Q: What does revTPSS give for Na3Si17 (space group Fd-3m)?
A: The longitudinal sound velocity is 7.87 km/s, the shear wave velocity is 4.50 km/s and the ΘD is 550 K.
Experimentally, it has a Debye temperature of 575 K (type-II clathrate, calorimetric, heat capacity).

Task: estimate the revTPSS result for trigonal MnBr2 (space group P-3m1) (remark: it relaxed far from the starting structure).
Answer: lattice parameter a 3.839 Å and lattice parameter c 7.887 Å
In the lab, it shows a = 3.868 Å (CdI2 type).

Task: estimate the AM05 result for monoclinic Mg7Si4O14(OH)2 (space group C2).
Answer: G (polycrystalline average) 86.4 GPa, polycrystalline Young's modulus E 213 GPa and ν (polycrystalline) 0.234

Task: estimate the r2SCAN+D4 result for tetragonal Pb2MnO4 (space group P-421c) (remark: in its own antiferromagnetic order).
Answer: total magnetic moment per atom 0.00 μ_B/atom